Within PBE, PdCu3InBi (No. 187) (under an applied pressure of 8 GPa) (remark: doubtful) is found to have a density of states within about 0.2 eV of the Fermi level of 0.314 states/eV per atom. Within PBEsol, Ti4NbN5 (No. 12) ((010) in-plane biaxial strain of +2%, no out-of-plane cell relaxation) is found to have a density of states within about 0.2 eV of the Fermi level of 0.440 states/eV per atom, an energy relative to the unstrained cell of 16.10 meV/atom and a mean in-plane stress, positive in tension of 13.17 GPa. Within LDA, PtSe2 (No. 164) (at the lattice parameters of PtS2) is found to have a density of states within about 0.2 eV of the Fermi level of 0.295 states/eV per atom and a mean Fermi velocity of 5.417 10⁵ m/s. Within PBEsol, Sc3AlB (Pm-3m) (at 6 GPa) is found to have a density of states within about 0.2 eV of the Fermi level of 1.238 states/eV per atom.